Within PBEsol, NiCu3Al4 (P4/mmm, #123) (biaxially strained by -1.5% in the (110) plane) is found to have a lattice strain perpendicular to the (110) planes of 1.347 %.

Cu2ZnO4 (I41/amd, #141) (biaxially strained by +2% in the (110) plane) was studied in PBE, where its lattice strain perpendicular to the (110) planes equals -2.053 %.

FePt2Ni (P4/mmm, #123) (biaxially strained by +1% in the (110) plane) was studied in PBEsol, where its lattice strain perpendicular to the (110) planes equals -0.686 %.

Within PBE, CdZn4S5 (I-4m2, #119) (biaxially strained by +2% in the (110) plane) is found to have a lattice strain perpendicular to the (110) planes of -2.480 %.

Within PBEsol, HfZrN2 (P4/nmm, #129) (biaxially strained by -2.4% in the (110) plane) is found to have a lattice strain perpendicular to the (110) planes of 1.045 %.

Within PBEsol, Ba2TiSnO6 (P4/mmm, #123) (biaxially strained by -1.5% in the (110) plane) is found to have a lattice strain perpendicular to the (110) planes of 0.939 %.

Within LDA, MoB (I41/amd) (-3.6% biaxial strain in the (110) plane) is found to have a lattice strain perpendicular to the (110) planes of 2.131 %.

Within r2SCAN, Cs3TaO8 (I-42m, #121) (biaxially strained by +1.5% in the (110) plane) is found to have a lattice strain perpendicular to the (110) planes of -1.348 %.

Mo5RuAl2 (P-4m2, #115) (biaxially strained by +0.8% in the (110) plane) was studied in PBEsol, where its lattice strain perpendicular to the (110) planes equals -0.622 %.

Within PBEsol, holmium monoarsenide (HoAs) (Fm-3m, #225) (biaxially strained by +1.5% in the (110) plane) (remark: not the ground state; doubtful: the cells may be in different spin or electronic states, so their differences needn't come from the stated change) is found to have a lattice strain perpendicular to the (110) planes of -0.478 %.

Within PBEsol, anatase TiO2 (I41/amd) (+0.5% biaxial strain in the (110) plane) is found to have a lattice strain perpendicular to the (110) planes of -0.546 %.

Within PBE, Sc3V3Tl2C2 (P-4m2, #115) (biaxially strained by +1% in the (110) plane) is found to have a lattice strain perpendicular to the (110) planes of -0.621 %.

Ga4P2AsSb (I-4, #82) (biaxially strained by -0.8% in the (110) plane) was studied in PBEsol, where its lattice strain perpendicular to the (110) planes equals 0.467 %.

rutile vanadium(IV) oxide (P42/mnm, #136) (biaxially strained by +2.25% in the (110) plane) was studied in PBEsol, where its lattice strain perpendicular to the (110) planes equals -0.829 %.

Ti3NbN4 (I4/mmm) (+1% biaxial strain in the (110) plane) was studied in PBE, where its lattice strain perpendicular to the (110) planes equals -0.660 %.

Within PBEsol, Ag4FCl3 (P4/mmm, #123) (biaxially strained by -1% in the (110) plane) is found to have a lattice strain perpendicular to the (110) planes of 1.240 %.

HfO2 (P42/nmc) (-2% biaxial strain in the (110) plane) was studied in PBEsol, where its lattice strain perpendicular to the (110) planes equals 0.803 %.

Within r2SCAN, cassiterite (tin(IV) oxide) (biaxially strained by -2% in the (110) plane) is found to have a lattice strain perpendicular to the (110) planes of 0.796 %.

Ba2SrCaTi4O12 (I4/mmm, #139) (biaxially strained by -1% in the (110) plane) was studied in PBEsol, where its lattice strain perpendicular to the (110) planes equals 0.637 %.

NbZrSi2O8 (I-4m2, #119) (biaxially strained by -3% in the (110) plane) was studied in PBEsol, where its lattice strain perpendicular to the (110) planes equals 3.989 %.

Within PBEsol, HfZr3O8 (I-42m) (-1.5% biaxial strain in the (110) plane) is found to have a lattice strain perpendicular to the (110) planes of 1.214 %.

Nb8Ni2SnSi (P422) (+1.5% biaxial strain in the (110) plane) was studied in PBEsol, where its lattice strain perpendicular to the (110) planes equals -1.202 %.

Within LDA, Cd6ZnS7 (I-4m2, #119) (biaxially strained by -2% in the (110) plane) is found to have a lattice strain perpendicular to the (110) planes of 2.901 %.

Within PBE, NiFe (P4/nmm, #129) (biaxially strained by +1% in the (110) plane) is found to have a lattice strain perpendicular to the (110) planes of -1.532 %.

Ce2SnSiO8 (I-4m2, #119) (biaxially strained by -1% in the (110) plane) was studied in PBE, where its lattice strain perpendicular to the (110) planes equals 1.377 %.

TaMoN (P4/nmm) (-2.25% biaxial strain in the (110) plane) was studied in r2SCAN, where its lattice strain perpendicular to the (110) planes equals 1.282 %.

Within PBEsol, Mn2PtPd5 (P4/mmm) (+1.6% biaxial strain in the (110) plane) is found to have a lattice strain perpendicular to the (110) planes of -1.214 %.

Within LDA, CaF2-type nickel disilicide (biaxially strained by -2.4% in the (110) plane) (remark: doubtful) is found to have a lattice strain perpendicular to the (110) planes of 2.673 %.

Co3Ni3Cd2C2 (P4mm, #99) (biaxially strained by +0.5% in the (110) plane) was studied in PBE, where its lattice strain perpendicular to the (110) planes equals -0.471 %.

Within PBEsol, RhPt (P4/mmm) (-1.6% biaxial strain in the (110) plane) is found to have a lattice strain perpendicular to the (110) planes of 1.762 %.

MnFeNi6 (P4/mmm, #123) (biaxially strained by +3.6% in the (110) plane) was studied in PBEsol, where its lattice strain perpendicular to the (110) planes equals -1.953 %.

Within PBE, Mg2PdAg (P4/mmm, #123) (biaxially strained by +2.4% in the (110) plane) is found to have a lattice strain perpendicular to the (110) planes of -2.010 %.